| compound | space group | system | method | remark | result |
|---|---|---|---|---|---|
| tetragonal MgFeO2 (magnesium iron oxide) | P4/mmm, no. 123 | - | LDA+SOC | - | density of states within about 0.2 eV of the Fermi energy 0.723 states/eV per atom; largest atomic spin magnetic moment 3.382 μ_B; maximum absolute m_orb over all atomic sites 0.087 μ_B |
| MgCu2Al3 | P4/mmm | - | TM | - | density of states within about 0.2 eV of the Fermi energy 0.303 states/eV per atom |
| L21 ScCu2In | - | - | WC | - | density of states within about 0.2 eV of the Fermi energy 0.373 states/eV per atom; mean magnitude of the group velocity on the Fermi surface 6.063 10⁵ m/s |
| tetragonal Sr2Li2CoO2S2 | I4/mmm, no. 139 | - | DFT (r2SCAN) | doubtful: the cell isn't fully relaxed | density of states within about 0.2 eV of the Fermi energy 0.071 states/eV per atom; spin polarisation near the Fermi level -36.43 %; largest atomic spin magnetic moment 2.322 μ_B |
| K2HfRuO6 | Fm-3m | - | TM | doubtful: the cells may be in different spin or electronic states, so their differences needn't come from the stated change | density of states within about 0.2 eV of the Fermi energy 0.447 states/eV per atom |
| tetragonal Sc-Zr-Co-Zn compound ScZrCoZn | P4mm, no. 99 | - | DFT (LDA) | - | density of states within about 0.2 eV of the Fermi energy 0.987 states/eV per atom; mean magnitude of the group velocity on the Fermi surface 2.560 10⁵ m/s; largest atomic spin magnetic moment 0.000 μ_B |
| tetragonal Ti-W-Ru compound Ti4WRu3 | I4/mmm, no. 139 | - | r²SCAN-L | - | density of states within about 0.2 eV of the Fermi energy 0.762 states/eV per atom |
| rhombohedral AgInSe2 (silver indium selenide) | R-3m, no. 166 | (11-20) biaxial strain, ε∥ = +1.5%, ε⊥ = 0 | DFT (r2SCAN) | - | density of states within about 0.2 eV of the Fermi energy 0.190 states/eV per atom; mean magnitude of the group velocity on the Fermi surface 3.230 10⁵ m/s; E(ε) − E(0) 4.353 meV atom⁻¹; average in-plane stress (σxx + σyy)/2 (tensile > 0) 1.961 GPa |